Simulation summary

Compound & System & Functional & Remark & ΔH_298 with respect to the isolated reactants [kJ mol⁻¹] \\
\hline
an intermediate of the gas-phase ligand exchange Rh(EtCp)(chd) + AlCl3 → Rh(chd)Cl + Al(EtCp)Cl2 & singlet, with both the old and the new bonds; chd: 1,3-cyclohexadiene & r²SCAN-D4//ωB97X-D3(BJ) & not checked against measurements & -43.2 \\
reactant complex of the gas-phase insertion Pt(CH3)2(cod) + SiHCl → Pt(SiHClCH3)(CH3)(cod) & singlet; cod: 1,5-cyclooctadiene & PBE0-D3(BJ)//ωB97X-D3(BJ) & not checked against measurements & -104.2 \\
reactant adduct in the vapor-phase ligand-exchange step GaF3 + SiH(CH3)3 → GaHF2 + SiF(CH3)3 & singlet spin state & PW6B95-D3(BJ)//ωB97X-D3(BJ) & not checked against measurements & -69.5 \\
the product complex of the gas-phase silylation Mo(N(CH3)2)4 + SiH2Cl2 → Mo(N(CH3)2)3(SiHCl2) + HN(CH3)2 & singlet & PBE0-D3(BJ)//ωB97X-D3(BJ) & not checked against measurements & -23.7 \\
reactant adduct in the vapor-phase ligand-exchange step MoO2Cl2 + In(CH3)3 → MoO2(CH3)Cl + In(CH3)2Cl & singlet spin state & r²SCAN-D4//ωB97X-D3(BJ) & not checked against measurements & -27.3 \\
product complex of the gas-phase abstraction Al(CH3CH(CH3)O)(CH3)2 + NH2 → Al(CH3CH(CH3)O)(CH2)(CH3) + NH3 & doublet state & PBE0-D3(BJ)//ωB97X-D3(BJ) & not checked against measurements & -130.5 \\
pre-reaction complex of the gas-phase protolysis TaCl5 + CH3C(O)OH → Ta(CH3C(O)O)Cl4 + HCl & singlet spin state & PW6B95-D3(BJ)//ωB97X-D3(BJ) & not checked against measurements & -94.2 \\
reactant complex of the gas-phase reaction Ru(C2H5)Cp(CO)2 + Si(OH)(OSiH3)3 → Ru(C2H5)(OH)(CO)2 + Si(OSiH3)3(cyclo[CHCHCHCHCH]) & singlet; second reactant: a molecular model of a lone silanol; surface modeled: silica & PW6B95-D3(BJ)//ωB97X-D3(BJ) & not checked against measurements & -36.8 \\
product complex of the gas-phase ligand exchange Ir(EtCp)(CO)2 + Al(CH3)3 → Ir(CH3)(CO)2 + Al(EtCp)(CH3)2 & singlet spin state & PW6B95-D3(BJ)//ωB97X-D3(BJ) & not checked against measurements & -5.1 \\
pre-reaction complex of the gas-phase protolysis Ta(OH)Br4 + H2O → Ta(OH)2Br3 + HBr & singlet spin state & PW6B95-D3(BJ)//ωB97X-D3(BJ) & not checked against measurements & -73.0 \\
product-side complex along the gas-phase abstraction path from Ga(C2H5)3 + NH2 to Ga(C2H4)(C2H5)2 + NH3 & doublet state & r²SCAN-D4//ωB97X-D3(BJ) & not checked against measurements & -133.6 \\
product complex of the gas-phase ligand exchange Ru(C2H5)Cp(CO)2 + BCl3 → RuCpCl(CO)2 + BCl2CH2CH3 & singlet spin state & ωB97M-V//ωB97X-D3(BJ) & not checked against measurements & -72.1 \\
pre-reaction complex of the gas-phase protolysis IrF6 + H2O2 → Ir(OOH)F5 + HF & 2S + 1 = 4 & PW6B95-D3(BJ)//ωB97X-D3(BJ) & not checked against measurements; strong spin-orbit coupling is left out & -104.9 \\
the reactant complex of the gas-phase protolysis AlCl3 + CH3CH2OH → Al(CH3CH2O)Cl2 + HCl & singlet & r²SCAN-D4//ωB97X-D3(BJ) & not checked against measurements & -137.0 \\
the reactant complex of the gas-phase abstraction Al(N(CH3)2)3 + F → Al(CH3NCH2)(N(CH3)2)2 + HF & doublet & PW6B95-D3(BJ)//ωB97X-D3(BJ) & not checked against measurements & -433.5 \\
the reactant complex of the gas-phase ligand exchange TiH3F + AlH3 → TiH4 + AlH2F & singlet & r²SCAN-D4//ωB97X-D3(BJ) & not checked against measurements & -160.8 \\
intermediate in the gas-phase formation of AlH2(C2H5) and BH2CH2CH3 from AlH(C2H5)2 and BH3 via ligand exchange & singlet state, after bond formation but before bond cleavage & PW6B95-D3(BJ)//ωB97X-D3(BJ) & not checked against measurements & -155.3 \\
the reactant complex of the gas-phase ligand exchange ScCl3 + BBr3 → ScBrCl2 + BBr2Cl & singlet & PW6B95-D3(BJ)//ωB97X-D3(BJ) & not checked against measurements & -57.3 \\
the reactant complex of the gas-phase protolysis Al(CH3)2(NH2) + NH3 → Al(CH3)(NH2)2 + CH4 & singlet & PW6B95-D3(BJ)//ωB97X-D3(BJ) & not checked against measurements & -80.5 \\
the reactant complex of the gas-phase ligand exchange RhF6 + Zn(C2H5)2 → Rh(C2H5)F5 + Zn(C2H5)F & quartet & r²SCAN-D4//ωB97X-D3(BJ) & not checked against measurements & -289.9 \\
product complex of the gas-phase protolysis Hf(N(CH3)2)3Cp + HCOOH → Hf(N(CH3)2)3(HCOO) + CpH & singlet spin state & PW6B95-D3(BJ)//ωB97X-D3(BJ) & not checked against measurements & -53.7 \\
intermediate of the gas-phase ligand exchange PtH(CH3)(cod) + AlH3 → PtH2(cod) + AlH2(CH3) & singlet, with both the old and the new bonds; cod: 1,5-cyclooctadiene & PBE0-D3(BJ)//ωB97X-D3(BJ) & not checked against measurements & -106.8 \\
reactant adduct in the vapor-phase ligand-exchange step RuHF4 + BH3 → RuH2F3 + BH2F & 2S + 1 = 4 & PBE0-D3(BJ)//ωB97X-D3(BJ) & not checked against measurements & -45.9 \\
the product complex of the gas-phase protolysis Ru(acac)3 + HI → Ru(acac)2I + Hacac & doublet; Hacac: acetylacetone (enol), acac: acetylacetonate & r²SCAN-D4//ωB97X-D3(BJ) & not checked against measurements & -52.1 \\